monoclinic PtS2Cl2 [No. 12], +2.4% uniaxial strain along [010], other dimensions held by vdW-DF3-opt2 → lowest optical phonon at the zone centre (negative if imaginary) 96.54 cm⁻¹
trigonal Sn11C [No. 156] by r2SCAN meta-GGA → volume 32.1 Å³/atom